Simulation summary

MgBaSbAs (I4/mmm), pair: As Sb by PET-MAD, in a cluster expansion on structures that the potential relaxed and DFT didn't => order–disorder transition temperature from an MLIP-based cluster expansion 1892 K, antisite concentration at 1000 K from a cluster expansion fitted to a machine-learned potential 5.5 %, ordering energy from an MLIP-based cluster expansion 54 meV per atom
Be$_2$CuBS$_4$ (P$\bar{4}$2$_1$m) by DFT (r2SCAN) => net spin moment 0.00 μB/atom
Au$_2$LaSi$_2$ (I4/mmm) by phonons alone in PBEsol, at 300 K => 300 K mean free path of conduction electrons 11.5 nm
Sr$_2$AsI (R$\bar{3}$m) by r2SCAN+rVV10 (remark: without LO-TO splitting) => maximum zone-center phonon frequency (no LO-TO splitting) 156 cm^-1